PBEsol gives ScIn2AlN4 (space group Cm, no. 8) (remark: without LO-TO splitting) a highest-frequency Γ mode without LO–TO splitting of 645 cm^-1. r²SCAN+rVV10 predicts that the neutral point defect V(Ti) in TiPtSe2Te2 (space group Pm, no. 6) (24-atom supercell) has a DOS within ~0.4 eV of E_F of 0.346 states/eV per atom. r²SCAN predicts that TlTiAsSe5 (space group P-1) (remark: doubtful: it includes the strain energy of another functional's geometry) has a formation energy of -0.59 eV/atom. r²SCAN+D3(BJ) predicts that a sheet of tetradymite (Bi2Te2S) (space group R-3m) (2 layers) has a CBM depth below vacuum of 4.51 eV. PBE+D3(BJ) gives a 2D sheet of HfPt2Se6 (space group C2/m, no. 12) (1L) a CBM depth below vacuum of 4.43 eV. PBEsol predicts that the Sc3Ga2N5(110) surface (space group I4/mmm, no. 139) (8.8 Å thick) has an average nearest-neighbor distance ⟨d_NN⟩ of 2.122 Å, a film thickness t from the outermost nuclear positions of 6.584 Å and a shortest interatomic distance d_min of 2.063 Å. MACE-MPA-0 (machine-learned potential) predicts that W3Ge2Si4 (space group C2/m, no. 12) has a bulk modulus K of 261 GPa. PBE gives the Co2GeSi(001) surface (space group P21, no. 4) (4.6 Å thick) an average nearest-neighbor distance ⟨d_NN⟩ of 2.294 Å, a film thickness t from the outermost nuclear positions of 3.746 Å and a shortest interatomic distance d_min of 2.223 Å.